1. TmZn [Pm-3m], (111) surface, ending in half a plane of Zn over Tm: r²SCAN specific surface energy 1.4 J m-2
2. CaFePN [P4/nmm], (001) face, CaN-terminated, with P beneath: r²SCAN specific surface energy 0.9 J m-2